Relaxed structures from a DFT study of these cases:
- C on Ga's site with added H near the interface of SiO2 on the polar faces of GaN
- C on Ga's site near the interface of SiO2 on the polar faces of GaN

They can include metastable forms and reference structures, such as a clean host or a free molecule. Learned potentials proposed many of the starting structures, and made any amorphous part.

A periodic cell (CGa78H6N75O73Si33, charge -3), relaxed in r2SCAN:
266
Lattice="11.4786 0 0 -0.4415 11.4701 0 0.483 -0.349 25.1699" pbc="T T T"
N 2.289 8.913 0.413
N 8.451 7.269 0.499
N 4.592 11.181 0.585
N 9.374 4.245 0.68
N 6.246 4.948 0.72
N 3.219 5.801 0.703
N 0.108 6.543 0.708
N 5.406 8.081 0.672
N 1.886 0.527 0.827
N 1.011 3.535 0.827
N 10.703 9.629 0.809
N 7.715 10.417 0.814
N 10.311 1.246 0.883
N 7.193 1.986 0.872
N 4.113 2.792 0.943
Ga 4.064 9.416 1.218
Ga 3.72 0.953 1.35
Ga 8.011 5.497 1.277
Ga 1.873 7.126 1.272
Ga 10.247 7.801 1.263
Ga 7.193 8.614 1.335
Ga 1.021 10.155 1.323
Ga 6.756 0.176 1.394
Ga 8.973 2.492 1.429
Ga 2.764 4.064 1.437
Ga 11.119 4.799 1.362
Ga 4.997 6.269 1.372
Ga 0.559 1.772 1.49
Ga 5.884 3.255 1.518
Ga 9.445 10.95 1.494
N 1.902 7.117 3.235
N 10.243 7.839 3.232
N 4.088 9.391 3.196
N 6.759 0.186 3.337
N 3.688 0.964 3.306
N 11.156 4.788 3.3
N 8.066 5.561 3.251
N 4.999 6.331 3.298
N 7.188 8.6 3.27
N 1.018 10.138 3.265
N 0.584 1.752 3.393
N 8.96 2.498 3.36
N 5.888 3.268 3.417
N 2.78 4.057 3.355
N 9.41 10.908 3.402
Ga 0.12 6.591 3.909
Ga 5.407 8.129 3.94
Ga 2.353 8.888 3.944
Ga 1.916 0.452 3.954
Ga 10.294 1.232 4.028
Ga 7.204 1.972 4.019
Ga 4.105 2.756 3.998
Ga 1.014 3.544 4.003
Ga 9.388 4.295 3.965
Ga 6.321 5.074 4.008
Ga 3.235 5.852 3.965
Ga 8.503 7.328 3.966
Ga 10.735 9.603 3.958
Ga 7.634 10.369 4.001
Ga 4.545 11.146 3.975
N 1.907 0.461 5.874
N 10.305 1.212 5.947
N 7.208 1.991 5.935
N 4.123 2.781 5.918
N 1.038 3.534 5.915
N 9.409 4.281 5.889
N 6.322 5.094 5.941
N 3.278 5.866 5.896
N 0.131 6.591 5.853
N 8.496 7.339 5.916
N 5.41 8.151 5.885
N 2.358 8.903 5.879
N 10.735 9.612 5.888
N 7.631 10.354 5.941
N 4.552 11.165 5.91
Ga 3.658 0.988 6.539
Ga 2.806 4.086 6.547
Ga 11.177 4.798 6.538
Ga 1.91 7.11 6.504
Ga 1.013 10.165 6.548
Ga 6.77 0.2 6.567
Ga 0.609 1.738 6.581
Ga 8.98 2.494 6.577
Ga 5.899 3.298 6.592
Ga 8.104 5.541 6.605
Ga 5.037 6.409 6.647
Ga 10.269 7.844 6.575
Ga 7.14 8.579 6.649
Ga 9.407 10.882 6.575
Ga 4.112 9.395 6.671
N 3.63 1.077 8.447
N 1.917 7.112 8.412
N 6.788 0.22 8.487
N 0.631 1.748 8.497
N 9 2.459 8.487
N 5.936 3.325 8.52
N 2.848 4.17 8.45
N 11.206 4.774 8.451
N 8.172 5.459 8.522
N 10.249 7.826 8.514
N 0.948 10.208 8.473
N 9.367 10.847 8.497
N 5.179 6.517 8.625
N 7.049 8.467 8.627
N 3.994 9.529 8.575
Ga 4.534 11.313 9.041
Ga 10.338 1.198 9.149
Ga 4.123 2.853 9.058
Ga 0.173 6.557 9.059
Ga 2.239 8.901 9.058
Ga 1.922 0.486 9.249
Ga 7.235 2.003 9.17
Ga 1.089 3.549 9.155
Ga 9.485 4.203 9.169
Ga 3.321 5.954 9.166
Ga 10.72 9.62 9.152
Ga 7.591 10.335 9.189
Ga 6.409 5.114 9.312
Ga 8.454 7.227 9.261
C 6.19 7.408 9.481
Ga 4.283 9.263 10.729
N 5.691 7.917 10.795
N 4.094 2.779 10.928
N 10.392 1.195 11.017
N 1.086 3.57 11.045
N 0.239 6.558 10.956
N 2.436 8.8 10.979
N 4.625 11.165 10.978
N 7.227 1.95 11.111
N 9.464 4.176 11.095
N 3.331 5.839 11.056
N 10.879 9.583 11.117
N 7.769 10.355 11.102
N 2.03 0.412 11.213
N 8.621 7.27 11.249
N 6.33 4.941 11.319
Ga 10.422 7.788 11.493
Ga 6.822 0.141 11.692
Ga 3.806 1.02 11.667
Ga 5.807 3.1 11.726
Ga 2.815 4.05 11.728
Ga 11.245 4.788 11.663
Ga 9.586 10.923 11.699
Ga 9.056 2.36 11.762
Ga 8.154 5.421 11.806
Ga 1.986 7.061 11.764
Ga 7.322 8.614 11.829
Ga 1.217 10.081 11.82
Ga 5.005 6.268 11.895
Ga 0.656 1.792 12.164
O 4.913 1.986 13.178
H 2.956 4.082 13.246
H 1.84 6.918 13.27
O 11.049 5.467 13.352
O 10.07 11.118 13.444
O 6.097 11.245 13.421
O 8.881 1.788 13.496
O 8.377 5.208 13.574
O 7.257 8.877 13.642
O 1.381 9.579 13.571
O 4.78 6.439 13.733
Si 9.794 5.313 14.32
Si 9.641 0.65 14.365
Si 6.876 10.262 14.415
Si 4.932 2.329 14.771
O 6.065 3.514 14.898
Si 2.257 9.4 14.884
O 3.111 8.028 15.03
O 3.315 10.638 14.967
Si 3.899 6.616 15.079
O 8.133 11.083 15.075
O 3.478 2.835 15.279
O 9.943 4.019 15.265
O 2.796 5.402 15.28
O 9.737 6.637 15.302
O 10.53 1.417 15.521
O 5.345 1.092 15.731
O 0.919 3.361 15.746
O 5.819 10.024 15.65
Si 2.439 3.926 15.864
Si 4.556 10.987 15.941
Si 10.85 2.929 16.007
O 7.419 5.658 16.05
Si 6.796 4.146 16.194
O 1.348 9.467 16.225
Si 8.58 6.769 16.403
O 4.788 6.643 16.5
O 8.164 8.34 16.602
O 7.851 3.084 16.797
O 10.361 9.86 16.897
O 5.628 4.309 17.321
O 2.643 4.026 17.456
Si 8.875 9.529 17.457
Si 0.378 9.562 17.469
O 4.091 10.742 17.481
O 10.347 3.017 17.591
O 7.891 10.789 17.735
Si 5.266 5.81 17.822
O 9.132 6.344 17.876
Si 8.799 3.004 18.111
O 0.429 8.169 18.332
O 0.859 10.777 18.466
O 6.598 6.295 18.682
Si 2.706 4.798 18.843
O 8.479 1.653 18.936
O 4.051 5.713 18.896
Si 4.736 -0.22 18.992
Si 7.864 0.167 19.041
Si 8.136 5.838 19.048
O 9.227 9.047 18.984
O 8.374 4.229 19.115
O 1.422 5.764 19.068
O 6.276 0.201 19.195
O 3.87 1.135 19.227
Si 0.942 7.23 19.547
O 2.749 3.604 19.925
Si 1.08 -0.214 20.004
O 3.869 10.034 20.001
O 2.232 7.932 20.229
O 1.569 1.301 20.321
Si 3.025 2.056 20.262
Si 9.333 9.986 20.304
O 10.551 11.054 20.336
O 8.001 10.894 20.375
O 8.585 6.505 20.455
O 11.216 6.998 20.633
Si 2.746 9.304 20.917
O 1.475 10.303 21.007
Si 9.757 7.269 21.272
O 9.511 8.864 21.436
O 3.915 2.182 21.608
O 5.315 0.057 22.326
O 3.186 8.919 22.437
Si 4.81 1.511 22.762
O 9.644 6.74 22.825
O 5.72 9.009 23.384
O 6.04 2.286 23.491
O 4.9 4.505 23.497
O 11.065 4.626 23.522
O 2.32 5.123 23.54
O 1.067 7.715 23.516
O 9.786 2.274 23.591
O 8.351 4.43 23.599
O 6.974 6.617 23.643
O 1.116 1.24 23.703
O 7.785 -0.202 23.763
O 4.287 6.954 23.781
Si 2.257 8.75 23.777
O 8.335 8.689 23.788
O 1.657 10.269 23.837
O 9.907 10.704 23.782
Ga 5.595 10.75 23.778
O 3.686 1.115 23.927
Ga 0.743 5.953 23.929
Si 8.527 7.105 23.937
Si 9.785 3.812 24.032
Ga 6.592 4.043 23.952
Ga 10.855 0.939 24.094
Si 3.771 5.438 24.085
Si 5.735 7.615 24.08
Si 2.31 0.342 24.247
Si 8.444 10.222 24.219
H 7.65 1.597 25.017
H 1.506 3.138 24.974
H 11.13 9.393 24.963
H 4.662 2.465 25.098

A periodic cell (CGa78H6N75O73Si33, charge -3), relaxed in r2SCAN:
266
Lattice="11.4786 0 0 -0.4415 11.4701 0 0.483 -0.349 25.1699" pbc="T T T"
N 2.277 8.906 0.38
N 8.451 7.262 0.48
N 5.406 8.073 0.637
N 4.591 11.176 0.552
N 9.364 4.242 0.666
N 6.243 4.939 0.694
N 3.205 5.792 0.67
N 0.095 6.535 0.683
N 1.877 0.525 0.806
N 0.997 3.534 0.817
N 10.695 9.626 0.787
N 7.719 10.417 0.785
N 10.305 1.248 0.87
N 7.189 1.989 0.853
N 4.104 2.793 0.923
Ga 1.86 7.117 1.233
Ga 10.242 7.799 1.244
Ga 4.056 9.41 1.167
Ga 3.713 0.951 1.313
Ga 8.002 5.495 1.258
Ga 4.986 6.256 1.326
Ga 7.196 8.613 1.291
Ga 1.012 10.153 1.295
Ga 6.757 0.177 1.353
Ga 8.967 2.493 1.421
Ga 2.751 4.059 1.417
Ga 11.105 4.798 1.353
Ga 0.553 1.77 1.479
Ga 5.875 3.252 1.501
Ga 9.443 10.95 1.475
N 4.073 9.391 3.144
N 8.046 5.567 3.235
N 4.976 6.315 3.249
N 1.88 7.108 3.198
N 10.232 7.845 3.217
N 7.191 8.61 3.223
N 1.002 10.142 3.238
N 6.755 0.197 3.299
N 3.672 0.968 3.274
N 2.759 4.051 3.338
N 11.131 4.791 3.297
N 0.573 1.753 3.385
N 8.946 2.509 3.358
N 5.869 3.269 3.404
N 9.406 10.917 3.384
Ga 5.407 8.116 3.834
Ga 1.907 0.452 3.935
Ga 3.211 5.849 3.928
Ga 0.102 6.595 3.895
Ga 8.489 7.335 3.94
Ga 2.332 8.879 3.881
Ga 10.725 9.609 3.942
Ga 4.54 11.156 3.908
Ga 10.28 1.24 4.018
Ga 7.188 1.979 4.005
Ga 4.085 2.753 3.983
Ga 0.993 3.547 3.994
Ga 9.36 4.31 3.969
Ga 6.301 5.077 3.984
Ga 7.625 10.382 3.961
N 0.101 6.603 5.848
N 5.425 8.125 5.752
N 2.336 8.886 5.818
N 4.552 11.172 5.846
N 1.898 0.458 5.863
N 10.284 1.234 5.943
N 7.18 2.008 5.929
N 4.095 2.771 5.912
N 1.005 3.543 5.912
N 9.355 4.319 5.907
N 6.286 5.105 5.925
N 3.237 5.859 5.86
N 8.474 7.36 5.898
N 10.73 9.627 5.88
N 7.623 10.386 5.901
Ga 4.123 9.369 6.436
Ga 6.758 0.213 6.549
Ga 3.659 0.965 6.521
Ga 2.78 4.083 6.54
Ga 11.14 4.812 6.533
Ga 1.884 7.102 6.49
Ga 1.02 10.152 6.528
Ga 0.597 1.738 6.568
Ga 8.952 2.518 6.573
Ga 5.866 3.315 6.578
Ga 8.041 5.588 6.623
Ga 4.984 6.424 6.578
Ga 10.24 7.864 6.56
Ga 7.112 8.618 6.572
Ga 9.397 10.897 6.561
N 3.692 0.94 8.442
N 11.144 4.795 8.449
N 1.886 7.086 8.405
N 4.29 9.229 8.353
N 6.792 0.237 8.475
N 0.639 1.728 8.491
N 8.965 2.51 8.488
N 5.88 3.386 8.515
N 2.824 4.131 8.452
N 10.172 7.873 8.511
N 6.815 8.587 8.549
N 1.066 10.14 8.464
N 9.392 10.863 8.49
N 8.023 5.593 8.579
N 5.032 6.743 8.553
C 5.297 8.259 8.995
Ga 10.321 1.227 9.136
Ga 4.098 2.785 9.05
Ga 1.044 3.55 9.146
Ga 0.122 6.579 9.056
Ga 2.391 8.831 9.065
Ga 4.597 11.143 9.064
Ga 1.946 0.449 9.229
Ga 7.198 2.034 9.168
Ga 9.394 4.283 9.168
Ga 3.28 5.926 9.2
Ga 8.348 7.387 9.249
Ga 10.771 9.642 9.15
Ga 7.601 10.365 9.204
Ga 6.246 5.186 9.323
N 4.075 2.732 10.92
N 10.381 1.206 11.01
N 1.045 3.554 11.043
N 0.211 6.575 10.953
N 2.542 8.769 10.954
N 4.648 11.045 10.977
N 7.207 1.945 11.105
N 9.428 4.213 11.081
N 3.356 5.807 11.097
Ga 4.491 9.035 11.09
N 10.9 9.594 11.12
N 7.777 10.319 11.115
N 2.039 0.388 11.203
N 8.541 7.316 11.223
N 6.279 4.98 11.315
Ga 10.369 7.804 11.457
Ga 3.844 0.958 11.644
Ga 6.835 0.11 11.688
Ga 9.035 2.397 11.738
Ga 5.787 3.109 11.717
Ga 2.798 4.025 11.737
Ga 11.212 4.803 11.659
Ga 9.571 10.918 11.722
Ga 8.11 5.456 11.8
Ga 1.995 7.042 11.755
Ga 1.277 10.03 11.794
Ga 0.643 1.753 12.028
Ga 7.311 8.632 12.124
Ga 4.985 6.267 12.195
N 5.561 8.032 12.158
O 4.923 1.992 13.176
H 2.837 4.021 13.262
H 1.833 6.909 13.26
O 11.051 5.43 13.364
O 6.18 11.246 13.43
O 8.963 1.967 13.503
O 1.452 9.546 13.546
O 10.049 11.229 13.451
O 8.382 5.248 13.566
O 7.756 9.117 13.842
O 4.7 5.968 14.01
Si 9.791 5.329 14.336
Si 9.672 0.801 14.379
Si 7.023 10.395 14.503
Si 4.939 2.342 14.774
O 6.12 3.468 14.921
Si 2.318 9.34 14.87
O 3.171 7.967 15.006
O 3.379 10.571 14.961
O 8.572 -0.09 15.187
Si 3.851 6.517 15.247
O 3.496 2.903 15.263
O 9.946 4.077 15.341
O 9.728 6.657 15.312
O 10.614 1.498 15.519
O 2.638 5.441 15.538
O 5.303 1.092 15.731
O 5.917 10.086 15.683
O 0.927 3.376 15.855
Si 4.595 10.975 15.943
Si 2.445 3.901 15.98
Si 10.855 2.986 16.081
O 7.409 5.654 16.064
Si 6.805 4.136 16.22
O 1.38 9.415 16.197
Si 8.58 6.747 16.429
O 4.724 6.644 16.672
O 8.161 8.307 16.676
O 7.864 3.092 16.852
O 10.385 9.794 16.902
O 5.631 4.289 17.34
Si 0.415 9.511 17.448
Si 8.911 9.481 17.503
O 4.11 10.726 17.48
O 2.734 3.856 17.564
O 10.344 3.017 17.658
O 7.943 10.75 17.781
Si 5.265 5.757 17.925
O 9.134 6.281 17.892
Si 8.796 2.985 18.173
O 0.477 8.124 18.322
O 0.882 10.734 18.444
O 6.609 6.247 18.757
Si 2.718 4.709 18.911
Si 4.747 -0.237 18.991
O 8.479 1.62 18.977
O 4.082 5.587 19.025
O 1.442 5.706 19.032
O 9.275 9 19.023
Si 7.884 0.126 19.075
Si 8.156 5.804 19.092
O 6.294 0.146 19.213
O 3.901 1.133 19.226
O 8.382 4.196 19.197
Si 0.986 7.175 19.528
O 2.662 3.552 20.027
O 3.847 10.026 19.998
Si 0.65 11.187 19.989
O 2.296 7.849 20.207
Si 3.036 2.01 20.286
Si 9.363 9.96 20.327
O 10.555 11.054 20.311
O 1.616 1.202 20.361
O 8.015 10.844 20.41
O 8.628 6.5 20.477
O 11.267 6.959 20.63
Si 2.748 9.243 20.895
O 1.424 10.169 20.976
Si 9.816 7.253 21.278
O 9.592 8.849 21.461
O 3.954 2.167 21.608
O 5.326 0.04 22.311
O 3.183 8.893 22.426
Si 4.833 1.491 22.762
O 9.688 6.726 22.835
O 5.734 8.991 23.345
O 6.06 2.263 23.495
O 4.891 4.47 23.483
O 11.075 4.591 23.509
O 2.312 5.13 23.504
O 1.044 7.714 23.499
O 9.768 2.259 23.584
O 8.353 4.424 23.577
O 6.992 6.606 23.613
O 7.794 -0.214 23.735
O 1.117 1.25 23.689
O 4.306 6.928 23.745
Si 2.237 8.747 23.753
O 8.349 8.679 23.767
O 1.649 10.271 23.806
Ga 5.608 10.726 23.752
O 9.92 10.702 23.762
O 3.694 1.098 23.916
Ga 6.594 4.031 23.929
Ga 0.728 5.945 23.901
Si 8.543 7.094 23.917
Si 9.781 3.799 24.017
Si 5.747 7.597 24.043
Ga 10.856 0.939 24.079
Si 3.766 5.422 24.051
Si 2.307 0.342 24.225
Si 8.456 10.215 24.191
H 11.118 9.389 24.941
H 7.65 1.613 24.997
H 1.483 3.137 24.963
H 4.656 2.479 25.078

A periodic cell (CGa78H6N75O73Si33, charge -2, net moment 1 μB), relaxed in r2SCAN:
266
Lattice="11.4786 0 0 -0.4415 11.4701 0 0.483 -0.349 25.1699" pbc="T T T"
N 2.294 8.9 0.42
N 8.452 7.253 0.509
N 4.593 11.169 0.595
N 9.376 4.232 0.693
N 6.249 4.933 0.734
N 3.223 5.788 0.713
N 0.112 6.53 0.717
N 5.408 8.067 0.682
N 1.886 0.514 0.833
N 1.012 3.521 0.837
N 10.703 9.615 0.818
N 7.716 10.404 0.83
N 10.311 1.233 0.893
N 7.196 1.972 0.889
N 4.116 2.778 0.955
Ga 4.067 9.403 1.219
Ga 8.013 5.483 1.283
Ga 1.878 7.115 1.272
Ga 10.248 7.786 1.265
Ga 7.195 8.599 1.339
Ga 1.024 10.141 1.319
Ga 6.757 0.162 1.4
Ga 3.718 0.938 1.351
Ga 8.977 2.478 1.438
Ga 2.766 4.05 1.44
Ga 11.121 4.786 1.366
Ga 5.001 6.256 1.377
Ga 0.56 1.757 1.496
Ga 5.886 3.241 1.528
Ga 9.446 10.937 1.5
N 1.907 7.1 3.243
N 10.245 7.821 3.242
N 4.092 9.373 3.205
N 3.686 0.945 3.314
N 11.154 4.769 3.311
N 8.066 5.543 3.265
N 5.004 6.314 3.31
N 7.19 8.581 3.283
N 1.02 10.121 3.266
N 6.762 0.165 3.35
N 0.585 1.732 3.404
N 8.964 2.482 3.376
N 5.889 3.249 3.433
N 2.78 4.04 3.363
N 9.411 10.891 3.413
Ga 0.125 6.571 3.904
Ga 5.408 8.113 3.94
Ga 2.353 8.875 3.941
Ga 1.915 0.432 3.959
Ga 10.296 1.213 4.037
Ga 7.208 1.95 4.02
Ga 4.101 2.734 3.996
Ga 1.014 3.524 4.004
Ga 9.386 4.279 3.975
Ga 6.324 5.055 4.013
Ga 3.239 5.834 3.962
Ga 8.504 7.308 3.967
Ga 10.74 9.589 3.954
Ga 7.638 10.349 4.005
Ga 4.545 11.13 3.974
N 1.902 0.436 5.886
N 7.21 1.961 5.942
N 4.116 2.753 5.921
N 1.037 3.513 5.922
N 9.398 4.267 5.911
N 3.289 5.842 5.904
N 0.141 6.567 5.854
N 8.499 7.314 5.932
N 5.412 8.131 5.9
N 2.358 8.889 5.881
N 10.741 9.596 5.887
N 4.553 11.145 5.915
N 10.305 1.188 5.964
N 6.323 5.068 5.962
N 7.636 10.323 5.96
Ga 3.653 0.96 6.539
Ga 2.804 4.062 6.545
Ga 11.176 4.775 6.534
Ga 1.923 7.094 6.488
Ga 10.285 7.83 6.545
Ga 6.77 0.17 6.565
Ga 0.61 1.717 6.589
Ga 8.98 2.471 6.582
Ga 5.891 3.258 6.57
Ga 8.098 5.525 6.629
Ga 5.044 6.386 6.633
Ga 7.145 8.549 6.64
Ga 1.01 10.142 6.563
Ga 9.416 10.853 6.587
Ga 4.105 9.382 6.667
N 11.191 4.753 8.45
N 1.957 7.095 8.395
N 6.792 0.171 8.491
N 3.624 1.036 8.453
N 0.631 1.729 8.512
N 8.994 2.441 8.498
N 5.917 3.261 8.503
N 2.85 4.148 8.454
N 10.286 7.812 8.481
N 0.947 10.175 8.5
N 9.379 10.799 8.517
N 8.132 5.473 8.579
N 4.009 9.496 8.578
N 5.264 6.518 8.666
N 7.041 8.358 8.669
Ga 0.205 6.54 9.017
Ga 4.533 11.278 9.046
Ga 4.099 2.806 9.06
Ga 2.256 8.88 9.067
Ga 10.339 1.17 9.154
Ga 7.237 1.954 9.168
Ga 1.077 3.533 9.165
Ga 9.473 4.187 9.18
Ga 3.318 5.923 9.167
Ga 8.591 7.23 9.244
Ga 10.734 9.572 9.217
Ga 7.608 10.317 9.203
Ga 1.914 0.457 9.264
Ga 6.382 4.978 9.287
C 5.976 7.606 9.357
N 5.687 7.908 10.756
Ga 4.263 9.271 10.797
N 4.078 2.751 10.93
N 0.285 6.538 10.878
N 10.391 1.156 11.024
N 3.338 5.815 11.049
N 2.436 8.783 10.995
N 4.621 11.156 10.989
N 7.22 1.931 11.102
N 1.067 3.561 11.072
N 9.458 4.156 11.114
N 7.77 10.336 11.107
N 2.009 0.388 11.236
N 8.61 7.231 11.205
N 10.858 9.478 11.191
N 6.313 4.918 11.274
Ga 11.23 4.824 11.623
Ga 6.826 0.125 11.701
Ga 3.789 0.997 11.685
Ga 5.794 3.067 11.728
Ga 2.813 4.029 11.735
Ga 1.989 7.034 11.746
Ga 10.446 7.626 11.674
Ga 9.598 10.875 11.724
Ga 9.052 2.331 11.757
Ga 8.123 5.399 11.787
Ga 7.346 8.59 11.817
Ga 1.19 10.048 11.846
Ga 5.003 6.246 11.882
Ga 0.628 1.773 12.154
O 10.733 5.962 13.107
O 4.921 1.984 13.181
H 2.971 4.076 13.25
H 1.807 6.872 13.25
O 6.086 11.207 13.416
O 8.825 1.773 13.479
O 10.094 11.162 13.454
O 8.237 5.271 13.579
O 7.283 8.861 13.63
O 1.387 9.585 13.594
O 4.793 6.471 13.707
Si 9.675 5.489 14.252
Si 9.624 0.673 14.361
Si 6.885 10.242 14.414
Si 4.948 2.336 14.777
O 6.045 3.557 14.877
Si 2.268 9.416 14.906
O 10.111 4.126 14.98
O 3.114 8.036 15.011
O 3.329 10.651 14.988
Si 3.917 6.636 15.066
O 8.139 11.08 15.06
O 3.499 2.83 15.301
O 2.834 5.405 15.25
O 9.663 6.724 15.314
O 10.493 1.506 15.483
O 5.829 10.011 15.646
O 5.39 1.098 15.718
O 0.958 3.381 15.682
Si 10.866 3.03 15.892
Si 2.468 3.942 15.861
Si 4.583 10.997 15.949
O 7.379 5.728 16.049
Si 6.771 4.207 16.168
O 1.362 9.479 16.245
Si 8.518 6.847 16.43
O 4.794 6.671 16.488
O 8.119 8.415 16.623
O 7.879 3.171 16.711
O 10.364 9.881 16.889
O 5.622 4.34 17.314
O 10.342 3.206 17.456
O 2.616 4.072 17.453
Si 0.377 9.58 17.48
Si 8.875 9.587 17.465
O 4.141 10.77 17.496
O 7.9 10.853 17.72
Si 5.257 5.843 17.822
O 9.106 6.414 17.879
Si 8.817 3.092 18.035
O 0.418 8.182 18.331
O 0.853 10.793 18.478
O 6.582 6.333 18.684
O 8.542 1.722 18.844
Si 2.698 4.829 18.851
O 4.038 5.752 18.884
Si 4.778 -0.184 19.007
Si 7.898 0.252 19.02
O 9.228 9.111 18.99
O 8.367 4.276 19.071
O 1.416 5.79 19.104
Si 8.122 5.884 19.051
O 6.308 0.292 19.195
O 3.879 1.149 19.238
Si 0.941 7.267 19.56
O 2.777 3.629 19.921
Si 1.104 -0.184 20.017
O 3.928 10.055 20.009
O 2.236 7.984 20.216
O 1.571 1.344 20.31
Si 3.035 2.079 20.266
Si 9.337 10.038 20.319
O 8.039 10.996 20.361
O 10.587 11.063 20.386
O 8.58 6.53 20.461
O 11.21 7.059 20.646
Si 2.785 9.338 20.915
O 1.541 10.369 21.014
Si 9.745 7.307 21.28
O 9.462 8.897 21.444
O 3.918 2.192 21.62
O 5.316 0.059 22.332
O 3.201 8.923 22.436
Si 4.809 1.512 22.772
O 9.644 6.753 22.826
O 5.718 9.002 23.398
O 6.038 2.279 23.511
O 4.907 4.503 23.503
O 11.062 4.622 23.534
O 1.084 7.7 23.517
O 9.782 2.265 23.606
O 8.356 4.433 23.616
O 2.322 5.103 23.554
O 1.113 1.227 23.712
O 6.97 6.604 23.651
O 7.786 -0.211 23.78
O 4.281 6.949 23.792
Si 2.271 8.739 23.773
O 8.324 8.675 23.813
O 1.66 10.254 23.846
Ga 5.595 10.745 23.78
O 9.907 10.689 23.799
O 3.684 1.108 23.935
Ga 0.749 5.943 23.933
Si 8.524 7.09 23.943
Si 9.787 3.803 24.042
Ga 6.596 4.036 23.959
Ga 10.852 0.927 24.099
Si 3.773 5.427 24.092
Si 5.734 7.604 24.086
Si 2.31 0.33 24.249
Si 8.442 10.209 24.232
H 7.653 1.585 25.033
H 1.507 3.123 24.984
H 11.127 9.38 24.971
H 4.67 2.452 25.11
